First-principles data

Calculations on Hg3ZnS3Se [Pm] (lattice fixed to that of Cd3ZnS3Se) with DFT-r2SCAN yield a mean distance to the closest neighbouring atom of 2.451 Å and a mean bond length between the Hg site and its 4 nearest neighbours of 2.568 Å.

With DFT-HSE06, we obtain for Na2Hf2O5 [P4/mmm] a computed minimum direct band gap of 3.992 eV.